First-principles data

When B2 CoAl is calculated with r2SCAN, the average volume per atom is 11.2 Å^3/atom.
We ran r2SCAN on TiS (space group P-6m2) and found that its lowest zone-center optical phonon frequency (negative if imaginary) is 323.5 1/cm.
When SrAg₄PbO₄ (space group C2, no. 5) (+3% biaxial strain in the (010) plane) is calculated with MACE-MPA-0 (machine-learned potential), the average volume per atom is 19.4 Å^3/atom.
When ZrPtSe₄ (space group P3̄m1, no. 164) is calculated with r2SCAN+rVV10, the average volume per atom is 23.6 Å^3/atom.
When cubic Li₃Bi is calculated with optB88-vdW, the average volume per atom is 18.8 Å^3/atom.
We ran PET-MAD-S 1.6+D3(BJ) (machine-learned potential) on CdZnAsI (space group R3m) and found that its K0 is 32 GPa.
When a sheet of InSe (+0.5% biaxial strain in its plane) is calculated with PBE, the mean nearest-neighbour (NN) spacing is 2.680 Å, the z_max − z_min of the atomic positions is 5.354 Å, the min. Se–1NN distance is 2.680 Å and the maximum first-shell Se–neighbour separation r_max is 2.680 Å.
When GaAl6As5Sb2 (space group R3m) is calculated with PBEsol, the ΔHf is -0.30 eV atom⁻¹.
We ran rSCAN on CoGe (space group R-3m) (remark: doubtful: it includes the strain energy of another functional's geometry) and found that its ΔHf is 0.15 eV atom⁻¹.
When BiMnVO₆ (space group P4₂nm, no. 102) is calculated with PBE+U, the highest spin magnetic moment among all atomic sites is 3.830 μ_B.
When HgMg₃S₂Se₂ (space group Pmm2, no. 25) is calculated with r2SCAN+D3(BJ) (remark: doubtful: it includes the strain energy of another functional's geometry), the ΔHf is -1.23 eV atom⁻¹.
We ran HSE06@PBE on In₂Ge₂O₅ (space group P3̄m1, no. 164) (on the lattice of Lu2Ge2O5) and found that its theoretical band-gap energy is 1.07 eV.